PtPdSi2 in #11 was studied in optB88-vdW, where its DOS near EF (about ±0.2 eV) equals 0.253 states/eV per atom.